Computed values

formula; space group; case; functional; remark; result
MnRhBi3; No. 65; (010) slab, top layer Bi, then 2 Bi; r2SCAN+rVV10; -; surface energy per unit area 0.3 J/m2
MgSnP2; I-42d; O on P's site; HSE06; -; "(+/0) level relative to the valence band maximum 0.73 eV; (+/0) level's depth below the conduction band minimum 1.36 eV; (0/-) level relative to the valence band maximum 1.23 eV; (0/-) level's depth below the conduction band minimum 0.87 eV"
Ni2Hf0.75Ta0.25Al; No. 225; disordered solid solution; r2SCAN; -; ΔE_f -0.6 eV per atom
Sr2YSbO6; P21/c; N on O's site, site 4e at 0.27 0.7 0.04; HSE06; -; "(+/0) level relative to the valence band maximum 1.47 eV; (+/0) level's depth below the conduction band minimum 4.30 eV; (0/-) level relative to the valence band maximum 2.46 eV; (0/-) level's depth below the conduction band minimum 3.31 eV"
V2S; No. 129; -; r2SCAN+rVV10; -; "vertical distance between the top and bottom atoms of a layer 6.38 Å; strain ε of the layer when freed from the bulk 0.0 %; centre-to-centre layer separation in the crystal 9.04 Å; shortest distance between atoms in adjacent layers 3.46 Å"
Fe7Al12; No. 2; (001) slab, top layer half a plane of Al, then Al and Fe; r2SCAN; -; workfunction 4.5 eV
SrCa2O3; No. 164; (10-11) slab, top layer half a plane of Sr, then O, from the bulk band edges; HSE06; -; conduction band minimum below the vacuum level -0.8 eV
AgCu2PS4; No. 31; -; r2SCAN; -; ΔE_f -0.3 eV per atom
Ca2PdAl3; P63/mmc; (10-11) surface, ending in half a plane of Pd over Al; r2SCAN; -; outward relaxation of surface Pd atoms relative to the slab center -0.50 Å
AgAl3(BO3)4; R32; (11-20) surface, ending in O over 2 O and Al; r2SCAN; -; workfunction 7.5 eV
YCuO3; No. 57; (100) slab, top layer YO2, then O; r2SCAN; -; "height of occupied surface states above the valence-band maximum (VBM) 0.33 eV; energy of the lowest unoccupied surface state below the CBM 0.30 eV; direction-averaged surface stress (tensile positive) 0.3 N/m"
CaSc2S4; No. 62; V_S center, on the 4c site with fractional coordinates (0.47, 0.25, 0.28); DD-RSH-CAM; further charges may be stable; "(2+/+) level relative to the valence band maximum 2.57 eV; (2+/+) level's depth below the conduction band minimum 0.10 eV"